First-principles data

r²SCAN predicts that HfZr3Ir2 (Pmc21) has a formation energy of -0.76 eV/atom. r²SCAN predicts that Ca3 Cl2 O4 Si1 (P21/c, no. 14) has an elastic constant (C11) of 82.7 GPa, an elastic constant (C12) of 16.6 GPa, an elastic constant (C13) of 37.0 GPa, an elastic constant (C22) of 68.2 GPa, an elastic constant (C23) of 18.6 GPa and an elastic constant (C33) of 129 GPa. r²SCAN predicts that Hf1 Mg2 N4 Zr1 (P2/m, no. 10) has a gap slope with pressure of -8.7 meV/GPa, a theoretical gap slope with log volume of 1.68 eV, a theoretical least direct gap slope with log volume of 1.68 eV and a hydrostatic bulk modulus of 192 GPa. r²SCAN gives Bi2 C1 Ca2 Sc2 (I4/mmm, no. 139) a band centre from the Fermi level (filled shells, Bi 6p) of -2.76 eV. r²SCAN predicts that Sc2PtSn2 (C2/m) has a plasma frequency of 2.60 eV, a rms Fermi velocity of 2.87 ×10⁵ m/s, a resistivity times mean free path of 23.6 ×10⁻¹⁶ Ω m², a lowest plasma frequency of 2.27 eV, a highest plasma frequency of 2.84 eV and a resistivity times mean free path along best axis of 18.9 ×10⁻¹⁶ Ω m². r²SCAN predicts that Ir1 Ni2 Pt3 (Cmmm, no. 65) has a mean Bader basin volume (Ni) of 9.9 Å³, a mean Bader basin volume (Ir) of 14.9 Å³ and a mean Bader basin volume (Pt) of 15.8 Å³. r2SCAN + SOC predicts that Cl6 Li1 Tl3 (P21/c, no. 14) has a valence spin splitting of 0.00 meV, a valence spin splitting coefficient α of 0.00 eV Å, a conduction spin splitting of 0.00 meV and a conduction spin splitting coefficient α of 0.00 eV Å. r²SCAN predicts that Au2 Ga2 La1 (I4/mmm, no. 139) has a bulk modulus of 98 GPa.